At the r2SCAN+U level, tetragonal nickel vanadium oxide Ni13VO16 (space group P4/mmm, No. 123) shows a shear modulus μ of 88 GPa and a modulus of elasticity in tension of 227 GPa.
According to r2SCAN+U, monoclinic CsCuO(O2) (space group P21/c, No. 14) has a shear modulus μ of 6 GPa and a modulus of elasticity in tension of 15 GPa.
At the r²SCAN level, hexagonal barium palladium antimonide BaPd3Sb5 (space group P6/mmm, No. 191) shows a shear modulus μ of 7 GPa and a modulus of elasticity in tension of 20 GPa.
At the r2SCAN+rVV10 level, orthorhombic VReN4H4 (space group Pmma, No. 51) shows a shear modulus μ of 68 GPa and a modulus of elasticity in tension of 161 GPa.
At the r2SCAN+rVV10 level, Bi4Se5S (space group P21/m) shows a shear modulus μ of 13 GPa and a modulus of elasticity in tension of 35 GPa.
According to r2SCAN+rVV10, cubic Si(SeO3)2 (space group Pa-3, No. 205) has a shear modulus μ of 58 GPa and a modulus of elasticity in tension of 139 GPa.
According to r²SCAN, orthorhombic indium sulfide In4S3 (space group Pnnm, No. 58) has a shear modulus μ of 18 GPa and a modulus of elasticity in tension of 44 GPa.
At the r²SCAN level, rhombohedral beryllium zirconium oxide BeZrO3 (space group R-3c, No. 167) shows a shear modulus μ of 101 GPa and a modulus of elasticity in tension of 261 GPa.
At the r²SCAN level, orthorhombic La2SiP2O2 (space group Ibam, No. 72) shows a shear modulus μ of 33 GPa and a modulus of elasticity in tension of 84 GPa.
According to r2SCAN+D4, rhombohedral AlSiSe (space group R-3m, No. 166) has a shear modulus μ of 23 GPa and a modulus of elasticity in tension of 57 GPa.
According to r2SCAN+D4, hexagonal dilithium telluride (space group P63/mmc, No. 194) has a shear modulus μ of 19 GPa and a modulus of elasticity in tension of 46 GPa.
According to r²SCAN, trigonal lithium magnesium hafnium nitride Li5MgHf18N24 (space group P-3m1, No. 164) has a shear modulus μ of 192 GPa and a modulus of elasticity in tension of 461 GPa.
At the r²SCAN level, hexagonal Sr2Pb3Si3O11 (space group P-6, No. 174) shows a shear modulus μ of 29 GPa and a modulus of elasticity in tension of 69 GPa.
According to r²SCAN, cubic Li2ZnGa intermetallic (space group F-43m, No. 216) has a shear modulus μ of 41 GPa and a modulus of elasticity in tension of 97 GPa.
At the r²SCAN level, cubic TiW3 intermetallic (space group Fm-3m, No. 225) shows a shear modulus μ of 89 GPa and a modulus of elasticity in tension of 239 GPa.
According to r²SCAN, platinum cobalt oxide delafossite has a shear modulus μ of 118 GPa and a modulus of elasticity in tension of 308 GPa.
At the r²SCAN level, trigonal zinc beryllium oxide ZnBe31O32 (space group P3m1, No. 156) shows a shear modulus μ of 156 GPa and a modulus of elasticity in tension of 378 GPa.
According to r²SCAN, rhombohedral platinum tin sulfide Pt15Sn14S18 (space group R3, No. 146) has a shear modulus μ of 52 GPa and a modulus of elasticity in tension of 133 GPa.
At the r²SCAN level, monoclinic tin molybdenum oxide SnMoO2 (space group C2/m, No. 12) shows a shear modulus μ of 32 GPa and a modulus of elasticity in tension of 86 GPa.
According to r²SCAN, orthorhombic yttrium indium gallium nitride YIn4GaN6 (space group Pmc21, No. 26) has a shear modulus μ of 55 GPa and a modulus of elasticity in tension of 145 GPa.
According to r²SCAN, orthorhombic Co2BC (space group Amm2, No. 38) has a shear modulus μ of 126 GPa and a modulus of elasticity in tension of 320 GPa.
According to r²SCAN, γ′-Fe3PdN has a shear modulus μ of 51 GPa and a modulus of elasticity in tension of 141 GPa.
At the GGA-PBEsol level, tetragonal CaY2Sn intermetallic (space group P4/mmm, No. 123) shows a shear modulus μ of 29 GPa and a modulus of elasticity in tension of 72 GPa.
At the r²SCAN level, rhombohedral thallium iodate (space group R3m, No. 160) shows a shear modulus μ of 15 GPa and a modulus of elasticity in tension of 37 GPa.